Q: What does r2SCAN with HSE06 band edges give for an O-site vacancy in cubic spinel zinc indate (remark: further charges may be stable)?
A: The transition level ε(2+/+) measured from the VBM is 2.23 eV, the transition level ε(2+/+) measured down from the CBM is 0.72 eV, the transition level ε(+/0) measured from the VBM is 2.55 eV and the transition level ε(+/0) measured down from the CBM is 0.40 eV.

Task: estimate the HSE06 result for substitutional N on the Se site in Rb2CuTaSe4 (Fddd, #70) (remark: further charges may be stable).
Answer: transition level ε(0/-) measured from the VBM 0.92 eV and transition level ε(0/-) measured down from the CBM 1.99 eV